First-principles data

Within HSE, the tantalum-silicon pair (Ta_Hf–Si_Hf) in monoclinic hafnia (charge 0, spin 1/2, about C1 symmetry, nucleus: O with 3 Hf at 2.06 to 2.14 Å, 2.72 Å from the atom with the most spin) is found to have a principal ¹⁷O hyperfine value (smallest in size) of -29.6 MHz, a principal ¹⁷O hyperfine value (middle in size) of -29.8 MHz, a principal ¹⁷O hyperfine value (largest in size) of -39.6 MHz and a core-polarization part of the isotropic ¹⁷O hyperfine coupling of 1.92 MHz. Within HISS, a Si dangling bond (backed by three Si, a centre of the Pb family) near the interface of SiO2/Si(001) (0.9 Å into the Si from interface 1, total charge 0, reaction: Si-H + H′2 → Si-H′ + HH′) (remark: one path at one site in one model; the same calculation in HSE06 missed its lab check) is found to have a forward barrier of 2.85 eV, a reverse barrier of 2.73 eV and a reaction energy (final less initial state) of 0.12 eV. Within PBEsol ΔSCF on HSE06 geometries, an O atom (bonded to 3 Zr at 2.05 to 2.11 Å; 3.4 Å from the defect's centre; 4.9 Å into the amorphous ZrO2 from the interface) at interstitial H (charge +1; 4.1 Å into the amorphous ZrO2 from the interface) in a stack of a-ZrO2/a-Al2O3 stack (remark: atoms' shifts narrowly missed their lab check; one small model of the interface) is found to have a core-level O 1s binding-energy shift (relative to the same atom without the defect) of 0.15 eV, an initial-state part of the O 1s shift (relative to the same atom without the defect) of 0.13 eV and a final-state (screening) part of the O 1s shift (relative to the same atom without the defect) of 0.02 eV. Within r²SCAN, an O atom (bonded to 1 Ga and 2 Zn; 3.41 Å from the defect) at an O vacancy holding two H (charge +2; as one H on metal and a hydroxyl; the missing O was bonded to 2 Ga and 1 Zn; nearest metals Ga at 1.8 Å, Zn at 2.2 Å, Ga at 2.9 Å, Zn at 3.1 Å and Ga at 3.2 Å) in amorphous oxide of Ga and Zn in the atomic ratio 1:1 (remark: such values missed their lab check; a learned potential made the glass) is found to have a quadrupole coupling C_Q of ¹⁷O of 5.52 MHz and a field-gradient asymmetry η of 0.68. Within rev-vdW-DF2, the band of the bend of OH bonded to three Zn (the lower in wavenumber of 2 such; one mode per cell) at the reacting site before the step O-H* + HfCl4 → O-HfCl3* + HCl on hydroxylated wurtzite ZnO(0001), with 5.6 bridging OH per nm² (1.1 nm² cell) (remark: not checked against measurements; the slab has an unscreened polarization field; less sure, as it couples to atoms that were held) is found to have an infrared intensity (per cell, field normal to the surface) of 0.0 km/mol. Within r²SCAN, a Ga atom (bonded to 4 O; 3.52 Å from the defect) at an O vacancy holding two H (charge +2; as one H on metal and a hydroxyl; the missing O was bonded to 2 Ga; nearest metals Ga at 1.8 Å, Ga at 2.0 Å, Ga at 2.7 Å, In at 3.3 Å and In at 3.5 Å) in amorphous oxide of In and Ga in the atomic ratio 1:2 (remark: not checked against measurements; a learned potential made the glass; without the cell's charged background, about 0.2 eV higher per unit of positive charge; with the core hole its sign may differ) is found to have an initial-state Ga 1s binding-energy shift (relative to its element's mean in the defect-free film) of 0.46 eV and an initial-state Ga 1s binding-energy shift (relative to the same atom without the defect) of 0.11 eV. Within r2SCAN+rVV10, O2 adsorbed on bare tetragonal SrTiO3(001) with TiO2 termination (coverage 0.83 per nm², intact) (remark: the real surface's reconstruction is left out) is found to have a net Bader charge on the adsorbate of -0.01 e, a vacuum level shift on adsorption of -0.16 eV and a magnitude of the adsorbate's Hirshfeld spin moment of 1.95 μB. An interstitial chromium atom (Cr_i) in molybdenum mononitride (space group #62) was studied in r²SCAN, where its Bader charge of Cr equals 0.84 e, its magnetic moment of Cr equals 0 μB, its relaxation volume equals 13.6 Å³, its shortest Cr-N distance equals 1.81 Å and its shortest Cr-Mo distance equals 2.35 Å. The band of the antisymmetric C-H stretch of CH3 bonded to N (the 3rd highest in wavenumber of 3 such; one mode per cell) at the reacting site after the step Hf-O-H* + SiH(NMe2)3 → Hf-O-SiH(NMe2)2* + HNMe2 (earlier: HfCl4 binds at O-H and loses Cl as HCl, then H2O replaces the grafted group's Cl with OH, releasing HCl (three times)) on α-cristobalite SiO2(101) with 4.9 single silanols per nm² (1.6 nm² cell) was studied in r2SCAN+rVV10 (remark: not checked against measurements; the product may have lower forms), where its infrared intensity (per cell, field normal to the surface) equals 0.3 km/mol. The mean line of the regular Al atoms 3 to 5.5 Å from the metal in the amorphous Al2O3 in a stack of TaN(001)/a-Al2O3/TaN(001) MIM structure was studied in PBEsol on r2SCAN geometries (remark: one small model of the interface; the stack has a lower, rebuilt form; the frozen core made Al's shifts 12% off in test molecules), where its standard deviation over atoms of the initial-state Al 2p shift equals 0.26 eV. Within rev-vdW-DF2, the dissociation of adsorbed CH3OH into adsorbed CH2OH and H on CO-precovered Ir(111) (7.8 CO per nm²) (1.03 nm² cell) (remark: the layer rearranges into a higher form than its reference, and a lower one may exist) is found to have a C-H distance in the transition state (breaking bond) of 1.51 Å, a magnitude of the transition state's imaginary frequency (rigid slab) of 815 cm-1, a net Bader charge on the adsorbate in the transition state of 0.13 e and a zero-point correction to the forward barrier of -0.15 eV. Within ωB97X-D3(BJ), vapor-phase GeH2 insertion into a bond of ScCl3 producing Sc(GeH2Cl)Cl2 is found to have a Sc-Cl distance (reacting bond in the first reactant) of 2.27 Å, a Sc-Cl Mayer bond order (reacting bond in the first reactant) of 1.09 and a Hirshfeld charge on the Sc in the first reactant of 0.70 e.